First-principles data

[HSE06 with spin–orbit coupling] orthorhombic AsAuS [Pca2₁, #29], p-type conduction: Seebeck coefficient at 900 K (doping 1e+18 per cm³) = 325 μV/K, Seebeck coefficient at 900 K (doping 1e+19 per cm³) = 477 μV/K, Seebeck coefficient at 900 K (doping 1e+20 per cm³) = 288 μV/K, Seebeck coefficient at 900 K (doping 1e+21 per cm³) = 105 μV/K
[HSE06 with spin–orbit coupling] rhombohedral AuGaO₂ [R3̄m, #166], conduction electrons: Seebeck coefficient at 900 K (doping 1e+18 per cm³) = -438 μV/K, Seebeck coefficient at 900 K (doping 1e+19 per cm³) = -336 μV/K, Seebeck coefficient at 900 K (doping 1e+20 per cm³) = -156 μV/K
[HSE06 with spin–orbit coupling] tetragonal Cd₄MgSe₅ [I4̄, #82], p-type conduction: Seebeck coefficient at 900 K (doping 1e+18 per cm³) = 684 μV/K, Seebeck coefficient at 900 K (doping 1e+19 per cm³) = 486 μV/K, Seebeck coefficient at 900 K (doping 1e+20 per cm³) = 293 μV/K, Seebeck coefficient at 900 K (doping 1e+21 per cm³) = 127 μV/K
[HSE06 with spin–orbit coupling] rhombohedral AlCdSbSe [R3m, #160], conduction electrons: Seebeck coefficient at 900 K (doping 1e+18 per cm³) = -389 μV/K, Seebeck coefficient at 900 K (doping 1e+19 per cm³) = -203 μV/K, Seebeck coefficient at 900 K (doping 1e+20 per cm³) = -72 μV/K
[HSE06 with spin–orbit coupling] wurtzite gallium monoarsenide [P6₃mc, #186], conduction electrons: Seebeck coefficient at 900 K (doping 1e+18 per cm³) = -507 μV/K, Seebeck coefficient at 900 K (doping 1e+19 per cm³) = -325 μV/K, Seebeck coefficient at 900 K (doping 1e+20 per cm³) = -201 μV/K
[r2SCAN with spin–orbit coupling] SrBi2O6 [P-31m], electrons: Seebeck coefficient at 900 K (doping 1e+18 per cm³) = -532 μV/K, Seebeck coefficient at 900 K (doping 1e+19 per cm³) = -335 μV/K, Seebeck coefficient at 900 K (doping 1e+20 per cm³) = -156 μV/K
[r2SCAN with spin–orbit coupling] B20 GeRu [P2₁3, #198], conduction electrons (remark: The undoped crystal's own electrons and holes change the coefficient by 10 μV/K or more up to 10²⁰ per cm³ at 300 K, up to 10²¹ at 600 K and up to 10²¹ at 900 K, and the second set's often at heavier doping and lower temperature too. Those values hang on the gap, and on giving electrons and holes the same relaxation time. HSE06 gives these bands a gap of 0.52 eV): Seebeck coefficient at 900 K (doping 1e+18 per cm³) = -12 μV/K, Seebeck coefficient at 900 K (doping 1e+19 per cm³) = -13 μV/K, Seebeck coefficient at 900 K (doping 1e+20 per cm³) = -22 μV/K, Seebeck coefficient at 900 K (doping 1e+21 per cm³) = -93 μV/K
[HSE06 with spin–orbit coupling] LuRh3C [Pm-3m], electrons: Seebeck coefficient at 900 K (doping 1e+18 per cm³) = 8 μV/K, Seebeck coefficient at 900 K (doping 1e+19 per cm³) = 7 μV/K, Seebeck coefficient at 900 K (doping 1e+20 per cm³) = -1 μV/K, Seebeck coefficient at 900 K (doping 1e+21 per cm³) = -41 μV/K